Calculated properties

Formula	Space group	Theory	Cross-section at the first peak of the N K edge with a whole hole [Mb]	First peak of the N K edge with a whole hole [eV]	First inflection of the N K edge with a whole hole [eV]	Tallest peak of the N K edge with a whole hole [eV]
Os2NBr8	C2/m	r2SCAN, with a whole hole	6.440	398.5	398.1	398.5